DFT results

Calculations on gaseous V(OiPr)3⁺ (cation of: triisopropoxovanadium) with ωB97M-V//ωB97X-D3(BJ) yield a ground-state spin multiplicity (2S + 1) of 2. Calculations on the reaction MoCl5 → MoCl4* + Cl* at a full inhibitor layer of butylphosphonic acid (bound by BuPO3H2 → PC4H10O3* + ½ H2; 5.9 per nm²) on clean Mo(110) (1.54 nm² cell) with rev-vdW-DF2//r2SCAN+rVV10 (remark: not checked against measurements; from a constrained structure, not a true saddle; the adsorbed precursor is ionized, so this holds only at about one per cell) yield an energy barrier with respect to the adsorbed state of 7.95 eV. Calculations on vacancy-mediated Cu diffusion in cubic HfC (Fm-3m) (on C's site, paired with a vacancy of C) with r²SCAN (remark: not checked against measurements) yield a binding energy of the solute–vacancy pair (positive values mean binding) of 0.14 eV. Calculations on the reaction Zn(CH3)2(g) → ZnCH3* + CH3* (dissociative adsorption) at the two atoms of one dimer (bare As and bare As) on clean GaAs(001)-c(4×4)β (the dimer is the middle one of its block, 1.28 nm² cell) with transition-state theory on rev-vdW-DF2//r2SCAN+rVV10 (remark: r2SCAN+rVV10 missed its lab check on barriers; other bonds change too) yield a log10 of the rate in s⁻¹ per unoccupied site for gas-phase reactant at 1 Torr crossing the barrier at 400 °C of -4.8, a log10 of the rate in s⁻¹ per unoccupied site for gas-phase reactant at 1 Torr crossing the barrier at 550 °C of -3.5, a log10 of the rate in s⁻¹ per unoccupied site for gas-phase reactant at 1 Torr crossing the barrier at 700 °C of -2.6, a log10 of the rate coefficient in s⁻¹ for crossing the barrier out of the adsorbed state at 400 °C of 3.6, a log10 of the rate coefficient in s⁻¹ for crossing the barrier out of the adsorbed state at 550 °C of 5.2 and a log10 of the rate coefficient in s⁻¹ for crossing the barrier out of the adsorbed state at 700 °C of 6.4.